Calculated properties

With HSE06, we obtain for MoAs (#156) a density of electronic states g(E) within roughly 0.4 eV on either side of the Fermi level of 0.363 states/eV per atom.
Calculations on SnGeSi5C (I-4) with PBEsol yield a VRH shear modulus G of 65.12 GPa, a Young's modulus (Voigt–Reuss–Hill average) of 160.6 GPa, a C11 of 166.2 GPa, a C12 of 67.08 GPa, a C13 of 71.09 GPa and a C33 of 153.1 GPa.